DFT results

Crystal & Symmetry & Method & Result \\
\hline
PrPtSn & P-62m & r2SCAN & nearest-neighbour Pt–Sn distance 2.83 Å; nearest-neighbour Pr–Pt distance 3.11 Å \\
zinc gallium telluride (ZnGa₂Te₄) & I-42m & r²SCAN+rVV10 & nearest-neighbour Ga–Te distance 2.64 Å; nearest-neighbour Zn–Te distance 2.64 Å \\
Ge₂RuZr & Pbam & r2SCAN & nearest-neighbour Ru–Ge distance 2.45 Å; smallest germanium–germanium separation d_min 2.46 Å; nearest-neighbour Zr–Ge distance 2.71 Å \\
La₂O₁₃Th₅ & R3m & r2SCAN & nearest-neighbour La–O distance 2.23 Å; nearest-neighbour Th–O distance 2.36 Å \\
TaNbNi & Fddd & r2SCAN & smallest nickel–nickel separation d_min 2.46 Å; nearest-neighbour Nb–Ni distance 2.60 Å; nearest-neighbour Ta–Ni distance 2.60 Å \\
C10H9N3OS & P-1 & r²SCAN+rVV10 & nearest-neighbour H–N distance 1.02 Å; nearest-neighbour C–H distance 1.07 Å; nearest-neighbour C–O distance 1.25 Å; nearest-neighbour C–N distance 1.33 Å; smallest carbon–carbon separation d_min 1.37 Å; smallest nitrogen–nitrogen separation d_min 1.38 Å \\
C₁₉H₁₁Cl₂F₃N₄O & Cc & r²SCAN+rVV10 & smallest carbon–carbon separation d_min 1.38 Å; nearest-neighbour C–Cl distance 1.72 Å \\
Ca₆Te₈Y & Fm-3m & r²SCAN+rVV10 & nearest-neighbour Y–Te distance 3.10 Å; nearest-neighbour Ca–Te distance 3.15 Å \\
CeN₆Pr₅ & C2/m & r2SCAN & nearest-neighbour Ce–N distance 2.48 Å; nearest-neighbour Pr–N distance 2.57 Å \\
In₇Zn & Fm-3m & r2SCAN & smallest indium–indium separation d_min 3.28 Å; nearest-neighbour Zn–In distance 3.28 Å \\
Ca₃Rh₈Y & R3m & r2SCAN & smallest rhodium–rhodium separation d_min 2.64 Å; nearest-neighbour Ca–Rh distance 3.08 Å; nearest-neighbour Y–Rh distance 3.09 Å \\
AlIn₂Zr & P4/mmm & r2SCAN & smallest indium–indium separation d_min 3.01 Å; nearest-neighbour Zr–Al distance 3.01 Å \\